DFT results

Calculations on Ta3HfC4 in Pm-3m with r²SCAN yield a Poisson's ratio from the Hill-averaged bulk and shear moduli of 0.199, a longitudinal sound speed in the polycrystalline material of 6.730 km/s, a transverse wave speed c_T in a polycrystalline solid of 4.124 km/s and a Debye temperature from elastic constants of 602.4 K.